First-principles data

Crystal & Symmetry & Theory & Remark & ΔHf [eV/atom] \\
\hline
Ta3As & I-4 & DFT-HSE06 & doubtful: it includes the strain energy of another functional's geometry & -0.47 \\
HfTaNb2C4 & R3m & TM & doubtful: it includes the strain energy of another functional's geometry & -0.80 \\
AuSnAs & P3m1 & DFT-r2SCAN & - & -0.01 \\
Ag2TeS2Se & Cmc21 & MS1 & doubtful: it includes the strain energy of another functional's geometry & 0.03 \\